First-principles data

InGaZnO4 (amorphous, low density, 5.53 g/cm³), Zn atom (bonded to 4 O at 1.87 to 2.13 Å), defect-free, quenched sample 3 by r²SCAN with semicore states (remark: such values missed their lab check; a learned potential made the glass) => quadrupole coupling C_Q of ⁶⁷Zn 24.4 MHz